Calculations on Cd<sub>3</sub>UO<sub>6</sub> (space group No. 14) (temperature: 300) with r²SCAN yield a maximum directional lattice thermal conductivity at 300 K from the Boltzmann transport equation with r2SCAN of 1.76 W m⁻¹ K⁻¹, a smallest principal value of the lattice thermal conductivity tensor at 300 K from the Boltzmann transport equation with r²SCAN of 1.34 W m⁻¹ K⁻¹, a max-to-min anisotropy ratio of the phonon thermal conductivity at 300 K from r²SCAN BTE calculations of 1.32, a lattice contribution to the thermal conductivity at 300 K (directional average, single isotope per element, r2SCAN + BTE) of 1.59 W m⁻¹ K⁻¹, a mode-averaged phonon linewidth normalized by frequency at 300 K with the r2SCAN meta-GGA of 6.3 % and a wave-like tunneling fraction of the lattice thermal conductivity at 300 K calculated with r2SCAN of 36 %.
Calculations on KAg2Cl3 (space group Immm) with phonons at Γ and the response to a field (r2SCAN+rVV10) yield an effective polar phonon energy of 16 meV.
With at 1064 nm, r2SCAN carried to HSE06's gap by Miller's rule, we obtain for SbB<sub>5</sub>As<sub>4</sub>O<sub>20</sub> (space group No. 82) (wavelength: 1064) a largest effective nonlinear optical coefficient d<sub>eff</sub> under phase matching at 1064 nm of 1.74 pm/V, a phase-matched figure of merit d_eff²/n³ at 1064 nm of 0.65 pm²/V², a Kurtz–Perry effective NLO coefficient d<sub>KP</sub> at a fundamental wavelength of 1064 nm of 2.39 pm/V and a maximum second-order NLO coefficient d with the second harmonic co-polarized with the 1064 nm pump of 3.26 pm/V.
With a learned potential, on a structure that the potential relaxed and DFT didn't, we obtain for Sr<sub>2</sub>In (space group No. 139) a volume after relaxation with a machine-learning interatomic potential instead of DFT of 39.30 Å³/atom, a ΔE<sub>f</sub> with both energy and relaxation from an ML potential instead of DFT of -0.324 eV atom⁻¹ and a machine-learned force field energy above the hull of competing phases (MLFF-optimised geometry, not optimised by DFT) of 35 meV per atom.
With r2SCAN+rVV10, we obtain for MgNiN (space group No. 187) (remark: the magnetic order is undecided) a largest local moment of 0.71 Bohr magnetons, a magnetization of 0.00 T, an absolute spin polarisation at the Fermi level of 0.0 % and a min(E<sub>non</sub>-FM) − E<sub>FM</sub> of -1 meV per magnetic atom.
Calculations on K<sub>2</sub>Ti<sub>3</sub>O<sub>7</sub> (space group No. 39) with r2SCAN+rVV10 yield a heat of formation of -2.9 eV atom⁻¹.
With r2SCAN+rVV10, we obtain for Mg<sub>9</sub>Se<sub>8</sub>I<sub>2</sub> (space group No. 164) an atomic volume of 22 Å³/atom.
Experimentally, BaP2O6 (amorphous) has a density of 3.66 g/cm³ (melt-quenched glass). Calculations on BaP<sub>2</sub>O<sub>6</sub> (space group No. 1) with r²SCAN yield a calculated density of 3.60 g/cc and a cohesive energy (E<sub>coh</sub>) of 5.60 eV atom⁻¹.
Calculations on CrB-type SrGe (space group No. 63) with r²SCAN yield a net spin moment of 0.0 Bohr magnetons per atom.
With r2SCAN+rVV10, we obtain for CsLuCdTe3 (space group Cmcm) a computed smallest valence-to-conduction band separation at the same k-point of 1.87 eV.
With r2SCAN+rVV10, we obtain for Tl4BaV2O8 (space group Cmc21) a net spin moment of 0.0 Bohr magnetons per atom.
With r2SCAN+U, we obtain for RbLiO (space group No. 64) a heat of formation of -1.6 eV atom⁻¹.